DFT results

Q: What does r2SCAN give for MoReSe4 in P-6m2?
A: The electronic density of states near the Fermi level (within about 0.2 eV) is 0.548 states/eV per atom.

Q: What does PBEsol give for intermetallic CoAl7 in P2/m, no. 10 (+3% equibiaxial strain in (001), other strain components zero)?
A: The electronic density of states near the Fermi level (within about 0.2 eV) is 0.496 states/eV per atom, the E_strained − E_unstrained is 16.76 meV per atom and the average of the two in-plane principal stresses (tension taken as positive) is 5.704 GPa.

Q: What does PBE give for the niobium zirconium oxide NbZr2O6 in P-3m1, no. 164 (+1% biaxial strain parallel to (11-20))?
A: The electronic density of states near the Fermi level (within about 0.2 eV) is 0.665 states/eV per atom, the E_strained − E_unstrained is 1.991 meV per atom and the average of the two in-plane principal stresses (tension taken as positive) is 3.256 GPa.

Q: What does PBEsol give for intermetallic Mn2PtPd5 in P4/mmm, no. 123 (+1.6% equibiaxial strain in (110), other strain components zero)?
A: The electronic density of states near the Fermi level (within about 0.2 eV) is 1.061 states/eV per atom, the spin polarisation in the vicinity of the Fermi level is 2.45 %, the maximum local spin moment is 3.871 Bohr magnetons, the E_strained − E_unstrained is 9.308 meV per atom and the average of the two in-plane principal stresses (tension taken as positive) is 6.340 GPa.

Task: estimate the PBEsol result for C1 Ge1 Si1 Sn1 in R3m, no. 160 (-1% [0001] uniaxial strain).
Answer: electronic density of states near the Fermi level (within about 0.2 eV) 0.044 states/eV per atom, E_strained − E_unstrained 1.244 meV per atom and uniaxial normal stress (compression negative) -2.149 GPa

Task: estimate the r2SCAN result for the tantalum niobium silicide Ta2NbSi6 in C222, no. 21 (+1.2% [010] uniaxial strain).
Answer: electronic density of states near the Fermi level (within about 0.2 eV) 0.318 states/eV per atom

Q: What does PBE give for Ag2Bi2PNCl2 in R3m (at 1.5 GPa)?
A: The electronic density of states near the Fermi level (within about 0.2 eV) is 0.387 states/eV per atom.

Task: estimate the LDA result for Pt2IrAg in C2/m (on the lattice of Ru2IrAg).
Answer: electronic density of states near the Fermi level (within about 0.2 eV) 1.277 states/eV per atom and mean carrier speed at the Fermi energy 2.950 10⁵ m/s

Q: What does PBE give for Ge2 Ir1 Ni3 Si2 in Pm, no. 6?
A: The electronic density of states near the Fermi level (within about 0.2 eV) is 0.296 states/eV per atom.

Task: estimate the PBE result for Mn3Ru3In2C2 in P-4m2.
Answer: electronic density of states near the Fermi level (within about 0.2 eV) 0.691 states/eV per atom, spin polarisation in the vicinity of the Fermi level -23.03 % and maximum local spin moment 2.394 Bohr magnetons

Task: estimate the PBE result for Re3B in Cmcm (+2% uniaxial strain along [010]).
Answer: electronic density of states near the Fermi level (within about 0.2 eV) 0.555 states/eV per atom, E_strained − E_unstrained 5.903 meV per atom and uniaxial normal stress (compression negative) 7.562 GPa

Task: estimate the PBEsol+SOC result for rock salt indium(II) telluride.
Answer: electronic density of states near the Fermi level (within about 0.2 eV) 0.506 states/eV per atom and mean carrier speed at the Fermi energy 9.183 10⁵ m/s